{"compound": "AgCuSn", "space_group": "I4/mmm", "method": "DFT-PBEsol", "formation energy [eV per atom]": 0.01}
{"compound": "HfTa2WC4", "space_group": "R3m", "method": "rVV10", "remark": "doubtful: it includes the strain energy of another functional's geometry", "formation energy [eV per atom]": -0.47}